{"compound": "CsV(SO4)2", "space_group": "P-3, no. 147", "system": "at 300 K", "method": "r²SCAN+U", "median mean free path of heat-carrying phonons [nm]": 5.5, "median phonon lifetime (heat-carrying modes) [ps]": 2.9}
{"compound": "Fe2(HPO3)3 (ferric phosphite)", "space_group": "P63/m, no. 176", "system": "at 300 K", "method": "r²SCAN+U", "median mean free path of heat-carrying phonons [nm]": 34, "median phonon lifetime (heat-carrying modes) [ps]": 11}
{"compound": "CsFeMo2O8", "space_group": "P-3", "system": "at 300 K", "method": "r²SCAN+U", "median mean free path of heat-carrying phonons [nm]": 3.4, "median phonon lifetime (heat-carrying modes) [ps]": 1.9}
{"compound": "Ca3Cr2Si3O12", "space_group": "Ia-3d", "system": "at 300 K", "method": "r²SCAN+U", "median mean free path of heat-carrying phonons [nm]": 68, "median speed of heat-carrying phonons [km s⁻¹]": 4.7, "median phonon lifetime (heat-carrying modes) [ps]": 13}
{"compound": "Rb2Ni(H2P2O7)2·2H2O", "space_group": "P-1, no. 2", "system": "at 300 K", "method": "r²SCAN+U", "median mean free path of heat-carrying phonons [nm]": 9.6, "median phonon lifetime (heat-carrying modes) [ps]": 4.4}
{"compound": "Co(SO4)2", "space_group": "C2/m, no. 12", "system": "at 300 K", "method": "r²SCAN+U+rVV10", "median mean free path of heat-carrying phonons [nm]": 15, "median phonon lifetime (heat-carrying modes) [ps]": 3.4}
{"compound": "Lu2(CN2)3 (lutetium carbodiimide)", "space_group": "R-3c, no. 167", "system": "at 300 K", "method": "r²SCAN", "median mean free path of heat-carrying phonons [nm]": 46, "median phonon lifetime (heat-carrying modes) [ps]": 19}
{"compound": "K2LiVO4", "space_group": "C2/m, no. 12", "system": "at 300 K", "method": "r²SCAN", "median mean free path of heat-carrying phonons [nm]": 4.7, "median phonon lifetime (heat-carrying modes) [ps]": 1.8}
{"compound": "Mg3Al2Si3O12", "space_group": "Ia-3d, no. 230", "system": "at 300 K", "method": "r²SCAN", "median mean free path of heat-carrying phonons [nm]": 9.5, "median speed of heat-carrying phonons [km s⁻¹]": 4.2, "median phonon lifetime (heat-carrying modes) [ps]": 2.2}
{"compound": "scheelite-type potassium tetraoxorhenate(VII)", "system": "at 300 K", "method": "r²SCAN", "median mean free path of heat-carrying phonons [nm]": 9.1}
{"compound": "calcium scandium germanate garnet", "system": "at 300 K", "method": "r²SCAN", "median mean free path of heat-carrying phonons [nm]": 52, "median speed of heat-carrying phonons [km s⁻¹]": 3.9, "median phonon lifetime (heat-carrying modes) [ps]": 13}
{"compound": "YCu3(OH)6Cl3", "space_group": "P-3m1, no. 164", "system": "at 300 K", "method": "r²SCAN", "median mean free path of heat-carrying phonons [nm]": 9.7, "median phonon lifetime (heat-carrying modes) [ps]": 3.2}
{"compound": "La3Ga5O12 (lanthanum gallium garnet)", "space_group": "Ia-3d, no. 230", "system": "at 600 K", "method": "r²SCAN", "median mean free path of heat-carrying phonons [nm]": 96, "median speed of heat-carrying phonons [km s⁻¹]": 3.3, "median phonon lifetime (heat-carrying modes) [ps]": 18}
{"compound": "KLiPO3F·H2O", "space_group": "P21/c", "system": "at 300 K", "method": "r²SCAN", "median mean free path of heat-carrying phonons [nm]": 6.4, "median phonon lifetime (heat-carrying modes) [ps]": 2.6}
{"compound": "Sr(H2PO2)2", "space_group": "C2/c", "system": "at 300 K", "method": "r²SCAN+rVV10", "median mean free path of heat-carrying phonons [nm]": 18}
{"compound": "Mn(SO4)2", "space_group": "C2/m", "system": "at 300 K", "method": "r²SCAN+U+rVV10", "median mean free path of heat-carrying phonons [nm]": 14, "median speed of heat-carrying phonons [km s⁻¹]": 3.7, "median phonon lifetime (heat-carrying modes) [ps]": 3.3}